First-principles data

| formula | symmetry | system | functional | remark | result |
|---|---|---|---|---|---|
| nickel monosilicide (NiSi) | - | (001)-oriented film, about 11 Å thick, with Pt for the outermost Ni | optB86b-vdW | - | density of states within about 0.2 eV of the Fermi level 0.326 states/eV per atom |
| hcp copper | - | - | WC | - | density of states within about 0.2 eV of the Fermi level 0.325 states/eV per atom; mean Fermi velocity 9.617 10⁵ m/s |
| MgHg<sub>2</sub>(100) surface | I4/mmm | 5.9 Å film | DFT (PBE) | doubtful | density of states within about 0.2 eV of the Fermi level 0.554 states/eV per atom |
| hcp hafnium(0001) surface | P6<sub>3</sub>/mmc | 22.7 Å film | DFT (PBEsol) | - | density of states within about 0.2 eV of the Fermi level 1.020 states/eV per atom |
| 1H-CaAlSi | - | - | DFT (PBE) | - | density of states within about 0.2 eV of the Fermi level 0.349 states/eV per atom; mean Fermi velocity 6.524 10⁵ m/s |
| MnZn(110) surface | Pm-3m | 4.2 Å film | DFT (LDA) | - | density of states within about 0.2 eV of the Fermi level 1.477 states/eV per atom; spin polarisation near the Fermi level -68.63 %; largest spin moment on one atom 3.002 μB |
| marcasite FeTe2 | Pnnm | (010) surface, 15.2 Å film | DFT (LDA) | doubtful | density of states within about 0.2 eV of the Fermi level 0.685 states/eV per atom |
| PbGe3 | P3m1 | (11-20) surface, 6.3 Å film | DFT (PBE) | - | density of states within about 0.2 eV of the Fermi level 0.459 states/eV per atom |
| rock salt hafnium mononitride | - | - | BLYP | - | density of states within about 0.2 eV of the Fermi level 0.295 states/eV per atom; mean Fermi velocity 11.23 10⁵ m/s |
| tantalum monocarbide (TaC) | F-43m | (110) slab, 15.3 Å film | DFT (LDA) | - | density of states within about 0.2 eV of the Fermi level 0.374 states/eV per atom |
| ordered Hf<sub>0.5</sub>Ti<sub>0.5</sub>Si(010) surface | P2<sub>1</sub>/m | 3.7 Å film | DFT (PBE) | - | density of states within about 0.2 eV of the Fermi level 0.740 states/eV per atom |
| hcp magnesium metal(0001) surface | P6<sub>3</sub>/mmc | 10.3 Å film | DFT (PBE) | doubtful: the k-mesh, or the interpolation on it, may be too coarse | density of states within about 0.2 eV of the Fermi level 0.446 states/eV per atom |